Calculated properties

When Mg₂SSe(11-20) (R-3m, No. 166) (t_film = 9.4 Å) is calculated with r2SCAN meta-GGA, the E_vac − E_VBM is 5.07 eV.